Compound	Space group	System	Method	Remark	Result
Ti$_{6}$ReMoNi$_{4}$	I4/mmm	-	hybrid DFT (HSE06)	-	computed bandgap energy 0.00 eV
HfCu4Zn	F-43m	-	DFT-PBEsol	without LO-TO splitting	highest optical phonon frequency at Γ 362 1/cm
GaBiTe$_{2}$	R$\bar{3}$m	-	MS0	doubtful: the gap is so narrow that the bands may be crossed or inverted	computed bandgap energy 0.02 eV
ScVSi	P4/nmm	-	PBEsol+SOC	-	density of states within about 0.4 eV of the Fermi energy 0.879 states/eV per atom
Hf2PdAg	Fm-3m	-	HSEsol	-	density of states within about 0.2 eV of the Fermi energy 0.892 states/eV per atom; mean magnitude of the group velocity on the Fermi surface 4.434 10⁵ m/s
Al$_{2}$Ga$_{2}$SbAs$_{3}$	Pmm2	+1.5% biaxial strain in the (001) plane, other dimensions held	DFT-PBEsol	without LO-TO splitting	highest optical phonon frequency at Γ 355 1/cm
Mg$_{2}$ZnS$_{3}$	Cc	on the lattice of Mg2ZnSe3	hybrid DFT (HSE06)	-	computed minimum direct band gap 3.335 eV
CuAgZnGeS$_{4}$	I$\bar{4}$	-	GAM	-	heat of formation -0.33 eV atom⁻¹
CTiV	P-3m1	2 + 2 superlattice	PET-MAD-S 1.6 (machine-learned potential)	-	polycrystalline shear modulus in the Voigt-Reuss-Hill approximation 59.52 GPa; E$_{Hill}$ 158.9 GPa; elastic tensor component C$_{11}$ 353.9 GPa; elastic tensor component C$_{12}$ 66.91 GPa; elastic tensor component C$_{13}$ 60.32 GPa; elastic tensor component C$_{33}$ 357.8 GPa
IrIn$_{6}$	P4/mmm	-1% biaxial strain in the (001) plane	DFT (r2SCAN)	-	(001) out-of-plane strain 1.579 %
CsSrTlCl$_{6}$	P312	-	r2SCAN+D4	-	heat of formation -1.89 eV atom⁻¹
Sc$_{5}$Ni$_{3}$	P4/mmm	-	PET-OMat-S (machine-learned potential)	-	average volume per atom 18.4 Å3/atom